Simulation summary

Calculations on zinc-blende gallium arsenide in F-43m, No. 216 (+4.5% shear strain between [001] and [110]) with N12-SX yield a calculated bandgap energy of 1.18 eV. When unstrained GaAs (sphalerite, F-43m) is measured, the band gap is 1.43 eV (at Γ).